formula	symmetry	system	theory	remark	result
monoclinic Ga2O3	-	Pt-for-Ga substitution, on the Ga site with 6 O neighbours at a mean 2.00 Å, net spin 0 μB at charge +1 and 1 μB at charge 0	r2SCAN	from an extrapolated curve; such barriers missed their lab check, and real ones can be far lower	classical capture barrier from the configuration-coordinate curves (electron capture at charge +1) 0.22 eV; Marcus capture barrier (electron capture at charge +1) 0.22 eV
alpha-quartz SiO2	-	O interstitial, net spin 1 μB at charge -1 and 0 μB at charge -2, in a metastable form at charge -1	HSE06	from an extrapolated curve; such barriers missed their lab check, and real ones can be far lower	classical capture barrier from the configuration-coordinate curves (hole capture at charge -2) 1.17 eV
4H-SiC	P63mc	F on C's site, on the hexagonal site of C, net spin 1 μB at charge 0 and 0 μB at charge -1, in a metastable form at charge 0	HSE06	such barriers missed their lab check, and real ones can be far lower	classical capture barrier from the configuration-coordinate curves (electron capture at charge 0) 0.03 eV; Marcus capture barrier (electron capture at charge 0) 0.03 eV
monoclinic HfO2	-	H interstitial complexed with a F-for-O substitution, on the O site with 3 Hf neighbours at a mean 2.08 Å, net spin 0 μB at charge 0 and 1 μB at charge -1	HISS	one charge is never the lowest (negative U); from an extrapolated curve; such barriers missed their lab check, and real ones can be far lower	classical capture barrier from the configuration-coordinate curves (electron capture at charge 0) 0.17 eV; Marcus capture barrier (electron capture at charge 0) 0.19 eV
beta-Si3N4	-	P-for-Si substitution, net spin 1 μB at charge 0 and 0 μB at charge -1, in a metastable form at charge 0	HISS	one charge is never the lowest (negative U); it has rearranged away from the named sites; one vibration describes it poorly; such barriers missed their lab check, and real ones can be far lower	classical capture barrier from the configuration-coordinate curves (electron capture at charge 0) 0.00 eV; Marcus capture barrier (electron capture at charge 0) 0.01 eV; Marcus capture barrier (hole capture at charge -1) 0.13 eV
GaN	-	N vacancy complexed with a Ca-for-Ga substitution, net spin 0 μB at charge +2 and 1 μB at charge +1	HISS	from an extrapolated curve; such barriers missed their lab check, and real ones can be far lower	classical capture barrier from the configuration-coordinate curves (electron capture at charge +2) 0.95 eV
Si	-	Si interstitial complexed with a substitutional Sn dopant, net spin 0 μB at charge +2 and 1 μB at charge +1	DD-r2SCAN	one charge is never the lowest (negative U); the carrier changes its orbital on the way; such barriers missed their lab check, and real ones can be far lower	classical capture barrier from the configuration-coordinate curves (hole capture at charge +1) 0.09 eV
ZnGaInO4	P2/m	In vacancy complexed with a Li-for-Zn substitution, with its cations ordered, on the In site with 6 O neighbours at a mean 2.19 Å, net spin 1 μB at charge -1 and 2 μB at charge -2, in a metastable form at charge -1	HISS	may be a broken-symmetry spin state; one charge is never the lowest (negative U); the carrier changes its orbital on the way; from an extrapolated curve; such barriers missed their lab check, and real ones can be far lower	classical capture barrier from the configuration-coordinate curves (hole capture at charge -2) 0.01 eV